Calculated properties

r2SCAN and HSE06 gives KCu2(SO4)2(OH)2 (C2/m) a high-frequency dielectric constant ε_∞ of 3.28, an ε_ionic of 3.13, an index of refraction of 1.81, an optical birefringence of 0.262, a reflectivity below the band gap of 0.083 and an electronic polarizability volume of 20.0 Å³ per formula unit.